Computed values

(11-20) ordered Ba0.5Ca0.5F2 surface [R-3m], 8.4-Å-thick slab / PBE+D3(BJ) (remark: doubtful: it includes the strain energy of another functional's geometry) / surface energy 0.47 J/m2